Computed values

PET-OMat-S (machine-learned potential) gives the neutral V_Y defect in intermetallic LaYAgZn in P4mm, No. 99 (32-site supercell, all Δμ = 0 relative to the elemental phases) a formation energy of 2.0 eV.

r2SCAN+D3(BJ)-ATM predicts that a 2D sheet of PtSSe3Zr in Pm, No. 6 (number of layers: 1) (remark: doubtful) has a reciprocal of the direction-averaged inverse hole effective mass of 0.361 m_e.

DFT (r2SCAN) predicts that a neutral Pd vacancy (8-fold site) in LaPd4Zn in Cmmm (36-atom cell, from the pure elements) has a formation energy of 1.7 eV.

HISS predicts that a neutral Ir-on-Ti antisite in Ti3Nb3Ir2 in R32 (32-atom cell) has an electronic density of states near the Fermi level (within about 0.4 eV) of 0.531 states/eV per atom.

DFT (LDA) predicts that strontium molybdenum fluoride (SrMoF6) in R-3, No. 148 has a spin polarization around the Fermi energy of 99.66 % and a largest atomic spin magnetic moment of 1.632 Bohr magnetons.

DFT (r2SCAN) gives intermetallic Ta5TiIn2 in I4/mmm, No. 139 a mean atomic volume of 19 A^3/atom.

r2SCAN+SOC predicts that BaZn2Al5 in Immm has a formation enthalpy of -0.2 eV per atom.

MACE-MPA-0 (machine-learned potential) predicts that magnesium aluminum hafnium oxide (MgAl2HfO6) in R3, No. 146 has a formation enthalpy of -3.2 eV per atom.

r2SCAN+rVV10 gives the (110) surface plane of intermetallic NiAu4Ag in P4/mmm, No. 123 (t_film = 8.1 Å) a surface energy per unit area of 1.5 J/m2.

optB88-vdW predicts that Rb6K6Pd6SiC11 in P31m has a calculated maximum gap around the Fermi energy of 1.132 eV and a calculated HOMO-LUMO gap of 1.132 eV.

DFT (r2SCAN) predicts that intermetallic TiTa2 in I4/mmm, No. 139 has a unit cell dimension a of 3.323 Å and a lattice parameter c of 9.634 Å.

rVV10 predicts that a 2D sheet of calcium thorium iodide (CaThI6) in C2/m, No. 12 (2-layer-thick film) has an E_vac − E_VBM of 6.5 eV.

hybrid DFT (HSE06) gives As4Ca3Cu4F4Pb in I4mm, No. 107 (remark: doubtful: the cell and its end members may not have kept one structure) a mixing energy relative to CaCuAsF and PbCuAsF in the P4/nmm structure of -7.137 meV/atom.

rev-vdW-DF2 gives the Bi_Sb defect in lanthanum iridium antimonide (La5Ir2Sb) in Fmmm, No. 69 (substitution level 1/4) an electronic density of states near the Fermi level (within about 0.4 eV) of 0.878 states/eV per atom.

hybrid DFT (HSE06) gives a 2D sheet of B2O9S2 an E_vac − E_VBM of 10.9 eV.

hybrid DFT (HSE06) predicts that AsIn5P3Sb in Cm, No. 8 has a calculated maximum gap around the Fermi energy of 0.579 eV and a calculated HOMO-LUMO gap of 0.579 eV.

PBEsol+D3(BJ) predicts that ordered Mg0.75Cd0.25S in P-43m, No. 215 has a mean atomic volume of 23 A^3/atom.

r2SCAN+D3(BJ)-ATM predicts that the neutral V_As defect (site 2 of 4) in As4GaIn5Sb2 in Pmm2, No. 25 (24-site supercell, all Δμ = 0 relative to the elemental phases) has a formation energy of 2.8 eV.

DFT-PBEsol predicts that the Ag_Ti defect (13-fold site) in intermetallic ZrTi4Ir in C2/m, No. 12 (substitution level 1/24) has an electronic density of states near the Fermi level (within about 0.4 eV) of 1.197 states/eV per atom.

DFT (LDA) gives a 2D sheet of Mo4S8Se2Ti (remark: doubtful) an E_vac − E_VBM of 6.0 eV.

WC gives the (110) surface plane of tungsten manganese silicide (WMn2Si) in Fm-3m, No. 225 (t_film = 4.1 Å) an electronic density of states near the Fermi level (within about 0.2 eV) of 1.121 states/eV per atom, a spin polarization around the Fermi energy of -22.36 % and a largest atomic spin magnetic moment of 1.471 Bohr magnetons.

DFT-PBEsol gives a (110)-oriented film of AsSn3Te2 (ca. 12 Å thick, in the ordered crystal's own setting, outermost Sn sites occupied by Pb) a WF of 4.3 eV.

r2SCAN+SOC predicts that the (001) surface plane of intermetallic MgY6Ru5 in Immm, No. 71 (t_film = 14.4 Å) has a calculated band-gap energy of 0.0 eV.

HLE16 gives the neutral V_Ba defect (next to 5 F and 4 O) in Ba2CrFO3 in P4/nmm, No. 129 (cell size N_atoms = 28) a total spin magnetic moment of the cell of 10 Bohr magnetons and a largest atomic spin magnetic moment of 3.177 Bohr magnetons.

DFT (r2SCAN) gives CoPd in Pmma a calculated band-gap energy of 0.0 eV. As measured, Pd0.5Co0.5 (alloy) has a band gap of 0 eV (metallic, no gap).

hybrid DFT (HSE06) gives potassium zinc antimonide (K4ZnSb2) in R-3m, No. 166 a calculated smallest direct gap of 1.512 eV.

HISS gives the (010) surface plane of intermetallic CaCuBi in Pnma, No. 62 (t_film = 9.2 Å) a calculated band-gap energy of 0.4 eV.

HSE12s predicts that barium copper oxide (BaCuO4) in P-1, No. 2 has a calculated smallest direct gap of 2.368 eV.

hybrid DFT (HSE06) predicts that the (010) surface plane of gold tin antimonide (Au3Sn2Sb) in C2/c, No. 15 (t_film = 8.5 Å) (remark: doubtful: it includes the strain energy of another functional's geometry) has a surface energy per unit area of 0.6 J/m2.

DFT-PBEsol predicts that the Pb_In defect (10-fold site) in intermetallic RhIn5 in I4/mcm, No. 140 (substitution level 1/20) (remark: doubtful) has an electronic density of states near the Fermi level (within about 0.4 eV) of 0.386 states/eV per atom.

DFT (r2SCAN) predicts that the (0001) surface plane of intermetallic Nb4V2Mo3 in P-3m1, No. 164 (t_film = 16.3 Å) has an average distance from each atom to its closest neighbor of 2.638 Å, a height difference between the highest and lowest nuclei in the film of 14.87 Å and a shortest interatomic distance of 2.464 Å.

hybrid DFT (HSE06) gives the Te_Se defect in S3SeSnTi in Imm2, No. 44 (substitution level 1/6) an energy of substitution of 0.6 eV.